{"formula": "ordered Sn0.125Ge0.125Si0.75", "sg": "P-42m, #111", "case": "(001) biaxial strain, ε = -2.4%", "xc": "r2SCANh", "computed bandgap energy [eV]": 0.47}
{"formula": "RbSrCO3F", "sg": "P-6m2, #187", "xc": "r2SCAN+D3(BJ)-ATM", "remark": "without LO-TO splitting", "maximum zone-center phonon frequency (no LO-TO splitting) [cm⁻¹]": 1448}
{"formula": "LaAlSn2", "sg": "P-3m1, #164", "xc": "hybrid DFT (HSE06)", "near-Fermi-level density of states (DOS, window half-width ≈ 0.2 eV) [states/eV per atom]": 0.327}
{"formula": "Cd4SSe2Te", "sg": "R3m, #160", "xc": "DFT (r2SCAN)", "effective mass of electrons [m₀]": 0.10}